DFT-r2SCAN predicts that Pr(SO4)Cl (#14) has a nearest neighbours (S–O) of 1.45 Å, a nearest neighbours (Pr–O) of 2.43 Å and a nearest neighbours (Pr–Cl) of 2.90 Å.